[PBE0-D3(BJ)] gas-phase reaction Ni(C5Me5)2 → Ni(C5Me5) + C5Me5 (remark: not checked against measurements; a ground state's spin is unsure): bond-breaking enthalpy at 298 K = 352.0 kJ/mol, reaction entropy ΔSr (298 K, 1 bar) = 232 J/(mol K)
[ωB97M-V//PBE0-D3(BJ)] gas-phase reaction Te(NEtMe)2 → Te(NEtMe) + NEtMe (remark: not checked against measurements): bond-breaking enthalpy at 298 K = 169.9 kJ/mol, ΔG_rxn at 298 K and 1 bar = 107 kJ/mol, ΔG_rxn at 500 K and 1 bar = 63 kJ/mol, ΔG_rxn at 700 K and 1 bar = 21 kJ/mol
[ωB97M-V//PBE0-D3(BJ)] gas-phase reaction ZrF3Cl → ZrF2Cl + F (remark: not checked against measurements): bond-breaking enthalpy at 298 K = 643.6 kJ/mol, ΔG_rxn at 298 K and 1 bar = 600 kJ/mol, ΔG_rxn at 500 K and 1 bar = 571 kJ/mol, ΔG_rxn at 700 K and 1 bar = 543 kJ/mol
[ωB97M(2)//PBE0-D3(BJ)] gas-phase reaction TaF2(OH)3 → TaF2(OH)2 + OH (remark: not checked against measurements): bond-breaking enthalpy at 298 K = 484.5 kJ/mol
[ωB97M-V//PBE0-D3(BJ)] gas-phase reaction YCl3 → YCl2 + Cl (remark: not checked against measurements): bond-breaking enthalpy at 298 K = 520.6 kJ/mol, ΔG_rxn at 298 K and 1 bar = 481 kJ/mol, ΔG_rxn at 500 K and 1 bar = 452 kJ/mol, ΔG_rxn at 700 K and 1 bar = 423 kJ/mol
[PBE0-D3(BJ)] gas-phase reaction SiF3(OMe) → SiF2(OMe) + F: bond-breaking enthalpy at 298 K = 655.7 kJ/mol, reaction entropy ΔSr (298 K, 1 bar) = 153 J/(mol K)
[ωB97M-V//PBE0-D3(BJ)] gas-phase reaction TiCl3(Me-amd) → TiCl2(Me-amd) + Cl, Me-amd: N,N'-dimethylacetamidinato: bond-breaking enthalpy at 298 K = 306.7 kJ/mol, ΔG_rxn at 298 K and 1 bar = 268 kJ/mol, ΔG_rxn at 500 K and 1 bar = 241 kJ/mol, ΔG_rxn at 700 K and 1 bar = 214 kJ/mol
[r2SCAN-D4//PBE0-D3(BJ)] gas-phase reaction AsMe2(NCO) → AsMe2 + NCO (remark: not checked against measurements): bond-breaking enthalpy at 298 K = 327.6 kJ/mol